Simulation summary

Task: estimate the HSE06 hybrid DFT result for the point defect $\mathrm{Mn_{i}}$ in diamond cubic Si (energetically preferred configuration in each charge state).
Answer: lowest principal value of the elastic dipole (positive if it expands the crystal) (charge +1, Fermi level at the valence band top) 3.8 eV, middle principal value of the elastic dipole (positive if it expands the crystal) (charge +1, Fermi level at the valence band top) 4.7 eV and highest principal value of the elastic dipole (positive if it expands the crystal) (charge +1, Fermi level at the valence band top) 4.7 eV

Q: What does r2SCAN with spin–orbit coupling give for LaAuIn [No. 189] (cell and coordinates from the r²SCAN meta-GGA)?
A: The mean Fermi velocity is 4.17 ×10⁵ m/s.

Task: estimate the RPBE//rev-vdW-DF2 result for the elementary step cyclo[CH$_{2}$CH$_{2}$CH$_{2}$CHCH]* → cyclo[CH$_{2}$CH$_{2}$CHCHCH]* + H* on the Ru(10-15) surface.
Answer: activation barrier from the adsorbed reactant 0.28 eV and energy of the transition state relative to the gas-phase reactant -0.55 eV

Q: What does ωB97M-V/C-PCM//B3LYP-D4 give for the aqueous cleavage of the Ga-O bond of GaF2(H2O)-OGa(OH)2(H2O) (a cluster model of Ga2O3) by acid hydrolysis with H3O⁺ (3 further explicit waters, etchant at 1 mol/L, hydrolysis) (remark: this method missed its lab check; the metal has fewer neighbors than in many solids, so may react far more easily than its film; the metal may hold too few waters; ωB97M-V's barriers on metals are below measured ones; forms with a further bridge, which can be much lower, were left out)?
A: The Gibbs energy barrier at 25 °C (largest rise from the reactants or any minimum reached first) is 46.0 kJ/mol and the log10 of the Eyring rate per bond in s⁻¹ (25 °C, 1 mol/L of etchant) is 4.7.

Task: estimate the r2SCAN+rVV10 result for one Li atom on free-standing monolayer 1H-WS2 with one W vacancy (at the transition state for passing through).
Answer: distance from the sheet's mid-plane 1.87 Å, Bader charge of Li 0.87 e, Hirshfeld moment of Li 0.00 μB, net spin moment 1 μB, shortest Li-S distance 2.19 Å and deformation energy of the sheet 0.49 eV

Task: estimate the ωB97M-V/SMD//B3LYP-D4 result for the aqueous cleavage of the Si-O bond of SiF2-O in the ring SiF2O(SiH2O)3 (a cluster model of SiO2) by water (helped by H3PO4) (microsolvated by 3 extra waters, 1 mol/L etchant, associative route) (remark: this method missed its lab check).
Answer: gas-phase electronic part of the Gibbs energy barrier at 25 °C -50.9 kJ/mol, continuum solvation part of the Gibbs energy barrier at 25 °C 41.4 kJ/mol, zero-point part of the Gibbs energy barrier at 25 °C -3.2 kJ/mol, thermal enthalpy part of the Gibbs energy barrier at 25 °C -4.9 kJ/mol and entropic (-TΔS) part of the Gibbs energy barrier at 25 °C 71.1 kJ/mol

Task: estimate the transition-state theory with Eckart tunneling on PBE0-D3(BJ)//ωB97X-D3(BJ) result for the gas-phase formation of CoCl(CO)$_{3}$ and SiH$_{2}$ClCH$_{2}$CHCH$_{2}$ from Co(CH$_{2}$CHCH$_{2}$)(CO)$_{3}$ and SiH$_{2}$Cl$_{2}$ via ligand exchange (remark: not checked against measurements; needs a change of spin, so may be far slower).
Answer: log10 of the rate constant in cm³ molecule⁻¹ s⁻¹ (100 °C, triplet path, high-pressure limit) -29.9, log10 of the rate constant in cm³ molecule⁻¹ s⁻¹ (200 °C, triplet path, high-pressure limit) -26.4, log10 of the rate constant in cm³ molecule⁻¹ s⁻¹ (300 °C, triplet path, high-pressure limit) -24.1 and log10 of the rate constant in cm³ molecule⁻¹ s⁻¹ (400 °C, triplet path, high-pressure limit) -22.4

Task: estimate the PBE0-D3(BJ)//ωB97X-D3(BJ) result for the gas-phase dissociative ionization e⁻ + HfCp(OMe)3 → Hf(OMe)3⁺ + Cp + 2 e⁻ (remark: not checked against measurements).
Answer: thermochemical threshold energy at 0 K 10.03 eV

Task: estimate the r2SCAN meta-GGA result for the nitrogen-on-oxygen substitutional defect in amorphous indium-gallium-zinc oxide (In:Ga:Zn molar ratio of 2:3:1) (in place of an O atom that had two Ga neighbors at 1.84 and 1.85 Å and one In neighbor at 2.16 Å) (remark: a learned potential made the glass; not checked against measurements, and a related check on crystals missed; one site in one model).
Answer: reaction energy of filling the O vacancy (negative if favourable) (from ½N2, charge 0 when empty and -1 when filled, Fermi level at the conduction band minimum) -0.40 eV and reaction energy of filling the O vacancy (negative if favourable) (from ½N2, charge +2 when empty and -1 when filled, Fermi level at the conduction band minimum) -0.49 eV

Q: What does HSE06 at r2SCAN's lattice give for the point defect $\mathrm{Si_{i}}$ in zinc-blende SiGe (an ordered alloy, charge +2, Td symmetry, local vibrational mode: the highest of 2 found about its light atoms, mostly of atoms other than the defect's Si, 3-fold degenerate) (remark: further local modes may be missing)?
A: The harmonic wavenumber (64-site cell, one k-point) is 431 cm-1.

Q: What does HSE06 on r2SCAN geometries give for an O atom (bonded to 1 In, 1 Ga and 1 Zn; 2.80 Å from the defect) at an O vacancy holding two H (charge +2; as one H on metal and a hydroxyl; the missing O was bonded to 2 In, 1 Ga and 1 Zn; nearest metals Ga at 1.7 Å, In at 2.2 Å, Zn at 2.6 Å, In at 2.7 Å and Ga at 3.7 Å) in amorphous In-Ga-Zn oxide (In:Ga:Zn = 1:3:2) (remark: such values missed their lab check; a learned potential made the glass)?
A: The quadrupole coupling C_Q of ¹⁷O is 5.67 MHz.

Q: What does RPBE give for Si substituting for Co at the Σ11 (113)[1-10] symmetric tilt grain boundary in fluorite CoSi2 (one antisite atom per 0.94 nm²) (remark: not checked against measurements; the antisite atom relaxes over 1 Å off that site)?
A: The segregation energy from a substitutional site in bulk CoSi2 (negative if bound) (most stable site) is 0.00 eV.

Q: What does r2SCAN-D4//ωB97X-D3(BJ) give for the gas-phase ion-pair dissociation e⁻ + CF$_{3}$Cl → CF$_{3}$⁺ + Cl⁻ + e⁻ (remark: not checked against measurements)?
A: The thermochemical threshold energy at 0 K is 9.13 eV.

Q: What does ωB97M-V//PBE0-D3(BJ) give for the gas-phase reaction Pt(MeCp)Me3 + H2 → Pt(MeCp)HMe2 + CH4 (remark: not checked against measurements)?
A: The reaction enthalpy at 298 K is -73.3 kJ/mol, the Gibbs energy of reaction at 298 K and 1 bar is -80 kJ/mol, the Gibbs energy of reaction at 500 K and 1 bar is -84 kJ/mol and the Gibbs energy of reaction at 700 K and 1 bar is -86 kJ/mol.

Task: estimate the PBE0-D3(BJ) on r2SCAN+rVV10 geometries result for one CO2 molecule in amorphous SiOCN containing 11 atomic percent hydrogen (modeled as Si$_{40}$O$_{40}$N$_{18}$C$_{10}$H$_{14}$) (remark: not checked against measurements; the glass is a bond-switching model; for the intact gas, which may also react with the glass).
Answer: barrier to permeation (highest point of the easiest path through the glass, relative to the free gas, median over 5 cells) 0.68 eV and barrier to diffusion (highest point of the easiest path through the glass, relative to the lowest site, median over 5 cells) 1.20 eV

Task: estimate the PBEsol ΔSCF on r2SCAN+rVV10 geometries result for a C atom (bonded to H, 2 C and Ru; one of 4 alike) of intact adsorbed tricarbonyl(1,3-cyclohexadiene)ruthenium on clean (100)-oriented TiN surface (at a coverage of 0.86/nm²) (remark: not checked against measurements; the hole is probably overscreened in this small cell; a charge-transfer final state, so the main line may lie higher).
Answer: core-level C 1s binding-energy shift (relative to C bonded to H, 2 C and Ru in gaseous Ru(chd)(CO)3, 1.43, 1.51 and 2.22 Å from its heavy neighbours, after adding the adsorbate-free surface's work function) -2.61 eV

Q: What does transition-state theory on rev-vdW-DF2//r2SCAN+rVV10 give for the reaction O-H* + MoO2Br2 → O-MoO2Br* + HBr at a full inhibitor layer of (dimethylamino)trimethylsilane (bound by SiMe3(NMe2) + H* → SiC3H9* + C2H7N; 2.8 per nm²) on amorphous SiO$_{2}$ with 4.1 OH/nm² (at a gas pressure of 10 Pa, in a 1.45 nm² simulation cell) (remark: not checked against measurements; one patch of a glass that a learned potential made; the slab has a lower form; with estimated vibrations)?
A: The log10 of the net rate per site in s⁻¹, ignoring competing reactions (250 °C) is -11.9, the log10 of the net rate per site in s⁻¹, ignoring competing reactions (400 °C) is -9.5 and the log10 of the net rate per site in s⁻¹, ignoring competing reactions (550 °C) is -8.0.

Task: estimate the r2SCAN with semicore states result for an O atom (bonded to 1 In, 1 Ga and 1 Zn at 1.79 to 2.05 Å) in amorphous mixed oxide of indium, gallium and zinc in the atomic proportions 4:2:3 (no defects, quench #2) (remark: such values missed their lab check; a learned potential made the glass; the sign means little, as η is near 1).
Answer: quadrupole coupling C_Q of ¹⁷O -3.54 MHz

Task: estimate the HSE06 hybrid DFT result for the point defect $\mathrm{P_{Si}}$ in hafnon (HfSiO$_{4}$) (charge 0, spin 1/2, about C2 symmetry, nucleus: O with 1 P at 1.68 Å and 2 Hf at 2.12 to 2.17 Å, 1.68 Å from the atom with the most spin, mean of 2 alike) (remark: this charge is never the stable one).
Answer: net p spin on the atom (in its PAW sphere) 0.124 electrons

Q: What does r2SCAN meta-GGA give for interstitial H in amorphous Ga-Zn oxide (Ga:Zn = 1:1) (162-atom sample no. 5) (remark: a learned potential made the glass; not checked against measurements)?
A: The mean energy over all O sites, relative to the most stable form found (charge +1) is 0.70 eV and the standard deviation of the energy over all O sites (charge +1) is 0.38 eV.

Task: estimate the B2GP-PLYP-D3(BJ)//ωB97X-D3(BJ) result for the gas-phase dissociation SnBrI → SnI + Br (remark: not checked against measurements).
Answer: bond dissociation energy at 0 K 3.30 eV

Task: estimate the r2SCAN+rVV10 result for the reaction Ru(chd)(CO)3 → Ru(chd)(CO)2* + CO (Ru(chd)(CO)3 = tricarbonyl(1,3-cyclohexadiene)ruthenium) on amorphous Ta$_{2}$O$_{5}$ with 4.7 OH/nm² (in-plane cell area 1.27 nm²) (remark: one patch of a glass that a learned potential made; the slab has a lower form).
Answer: Bader charge of the reacting O atom at the transition state -1.22 e, Bader charge of the reacting Ru atom at the transition state 0.83 e and Bader charge of the reacting C atom at the transition state 1.09 e

Q: What does LAK give for ScNiB$_{4}$ [No. 55] (r2SCAN-relaxed structure, c < a < b)?
A: The mean Fermi velocity is 3.88 ×10⁵ m/s.

Q: What does rev-vdW-DF2 give for the Mo(CO)5 adsorbate on Mo(110)?
A: The net Bader charge on the adsorbate is -3.55 e, the work function change on adsorption (one adsorbate per 1.75 nm²) is 0.31 eV and the highest harmonic wavenumber of the adsorbate is 2005 cm-1.